Simulation summary

GeTa (Cmcm)
functional: HSE06
remark: doubtful
Fermi velocity averaged over the Fermi surface: 4.399 10⁵ m/s

CuSn (P2_1/m)
functional: PBEsol
ΔHf: -0.01 eV atom⁻¹

HfPtS8Sn2 (C2/m)
functional: LC-ωPBE
theoretical smallest direct gap: 6.029 eV

O5SeTi3 (P31m)
functional: r2SCAN+D3(BJ)
reciprocal of the direction-averaged inverse hole effective mass: 1.593 m₀

AlGa2O6Pd3 (C2/m)
functional: MS-B86bl
ΔHf: -1.42 eV atom⁻¹

LaOBr (P4/nmm), at 1.5 GPa
functional: PBEsol
frequency of the lowest Γ-point optical mode (negative values denote imaginary frequencies): 98.25 cm⁻¹

K2O4RbRe (I-4)
functional: r2SCAN
ΔHf: -1.82 eV atom⁻¹

Pb5GeTe6 (C2/m)
functional: PET-MAD-S 1.6 (machine-learned potential)
bulk modulus K: 39 GPa

Hg3STe2 (P3m1)
functional: PET-OMat-S (machine-learned potential)
frequency of the lowest Γ-point optical mode (negative values denote imaginary frequencies): 18.58 cm⁻¹

BaGa2NiRh (I-4m2)
functional: HSE06
density of states within about 0.2 eV of the Fermi energy: 0.325 states/eV per atom

AsC2Nb3 (P6_3/mmc)
functional: r2SCAN+D3(BJ)
density of states within about 0.4 eV of the Fermi energy: 0.485 states/eV per atom

Ag2Cl6InK (R-3)
functional: r2SCAN
mass per unit volume: 3.346 g/cm3
nearest-neighbor distance averaged over all atoms: 2.634 Å
unit cell dimension a: 6.771 Å
c lattice constant: 21.84 Å
⟨d⟩ from the Ag site to its 9 NNs: 3.149 Å

AsB4N2P (P3m1)
functional: GFN1-xTB (tight binding)
frequency of the lowest Γ-point optical mode (negative values denote imaginary frequencies): 128.2 cm⁻¹

LaOsSi3 (I4mm)
functional: SCAN
average volume per atom: 18.1 A^3/atom

As4HfRh4Ti3 (P-43m)
functional: SOGGA11
vL (polycrystal): 5.406 km s⁻¹
vt (polycrystal): 2.732 km s⁻¹
Debye temperature derived from elastic moduli: 351.2 K

B4VZr2 (Immm), (001)-plane biaxial strain: -1.2%
functional: HSE06
density of states within about 0.2 eV of the Fermi energy: 0.337 states/eV per atom
strain energy per atom: 3.511 meV/atom
average in-plane normal stress (+ tensile, − compressive): -4.298 GPa

Mg2Ga2Se5 (P-3m1)
functional: PBEsol+D3(BJ)
me*: 0.11 m₀

Ti2S (P63/mmc), on the lattice of Ti2Se
functional: PBEsol
density of states within about 0.2 eV of the Fermi energy: 0.792 states/eV per atom

La2MoO6Y (P1)
functional: CHGNet 0.3.0 (machine-learned potential)
remark: not the ground state
vt (polycrystal): 2.041 km s⁻¹
Debye temperature derived from elastic moduli: 272.5 K

RuB (P-6m2)
functional: PBEsol+DMFT
largest long-lived d-shell local moment in the paramagnetic state: 0.066 μ_B
largest instantaneous d-shell magnetic moment: 1.507 μ_B
quasiparticle mass renormalization: 1.131

SrAg4In (F-43m)
functional: PET-OMat-S (machine-learned potential)
frequency of the lowest Γ-point optical mode (negative values denote imaginary frequencies): 43.06 cm⁻¹

FeNb2 (P-3m1)
functional: r2SCAN
remark: doubtful: a missing or small moment may come from starting with too little spin, or none; without LO-TO splitting
highest Γ-point phonon frequency: 258 cm⁻¹

Sr3Ca3SnS8 (R-3m), -1.5% uniaxial strain along [11-20]
functional: r2SCAN
average transverse strain: 0.379 %

Nb3O6Zr (R-3)
functional: SevenNet-0 (machine-learned potential)
average volume per atom: 14.5 A^3/atom

Hg3SSe3Te2Zn3 (Cm)
functional: r2SCAN
ΔHf: -0.46 eV atom⁻¹

Fe5Hf (F-43m), 5 GPa
functional: OFR2
density of states within about 0.2 eV of the Fermi energy: 0.639 states/eV per atom
spin polarization around the Fermi energy: -16.97 %
maximum local spin moment: 2.880 μ_B

CaSe4Zn3 (Pm)
functional: WC
remark: doubtful: it includes the strain energy of another functional's geometry
ΔHf: -0.87 eV atom⁻¹

BBrCd2ClO3Rb (R3)
functional: r2SCAN
remark: without LO-TO splitting
highest Γ-point phonon frequency: 1241 cm⁻¹

Cd2Cs2SnTe4 (C2/m), -3% [100] uniaxial strain
functional: HISS
theoretical smallest direct gap: 2.312 eV

As4In5P (I-4m2)
functional: r2SCAN
frequency of the lowest Γ-point optical mode (negative values denote imaginary frequencies): 45.22 cm⁻¹
isotropic average of the lattice thermal conductivity tensor at 300 K: 23.20 W/mK
κL perpendicular to c at 300 K: 25.62 W/mK
Tr(κL)/3 at 300 K with zero isotopic mass variance: 23.23 W/mK
measured: InAs0.8P0.2 (alloy, F-43m): thermal conductivity 0.15 W/(cm K) (polycrystal, 300 K, melt-grown)

B2Co3Sc (P6/mmm)
functional: r2SCAN
unit cell dimension a: 4.868 Å
c lattice constant: 2.929 Å
mass per unit volume: 6.722 g/cm3
nearest-neighbor distance averaged over all atoms: 2.160 Å
average nearest-neighbor distance around Co (CN = 4): 2.030 Å
measured: a = 4.889 Å (298 K)

CsGe2KPd (P-6m2), (10-10)-plane biaxial strain: +1%
functional: SCAN
theoretical bandgap energy: 0.52 eV